DFT results

Within PET-OMat-S (machine-learned potential), VMo4Sn (Cmmm) (at 1.5 GPa) is found to have a volume of 16.0 Å³ per atom.